DFT (PBEsol) predicts that ReO3-type tungstic oxide has a lowest zone-centre optic mode frequency (negative when imaginary) of -249.3 cm^-1.

DFT (PBEsol) gives rubidium hexafluorobismuthate in R-3 a lowest zone-centre optic mode frequency (negative when imaginary) of 57.53 cm^-1, an average electronic part of the relative permittivity of 2.269, a zero-frequency electronic refractive index (directional average) of 1.506 and a Δn (ne − no) of 0.018.

PET-OMat-S (machine-learned potential) predicts that CoPd2Ni in P2/m has a lowest zone-centre optic mode frequency (negative when imaginary) of 52.95 cm^-1.

PET-MAD-S 1.6 (machine-learned potential) gives copper zinc tin selenide in I-42m a lowest zone-centre optic mode frequency (negative when imaginary) of 61.23 cm^-1.